First-principles data

amorphous SiO2 surface with an OH density of 4.1 nm⁻², reaction O-[C6H15Si]* + MoCl5 → O-MoCl4* + [C6H15Si]Cl at a full inhibitor layer of butyl(dimethylamino)dimethylsilane (bound by SiMe2(nBu)(NMe2) + H* → SiC6H15* + C2H7N; 2.1 per nm²), 1.45 nm² of surface per supercell by rev-vdW-DF2//r²SCAN+rVV10 (remark: not checked against measurements; an unconfirmed saddle; one patch of a glass that a learned potential made; the slab has a lower form) → transition-state energy (relative to the separated reactants) 1.76 eV, activation barrier (from the adsorbed state) 2.37 eV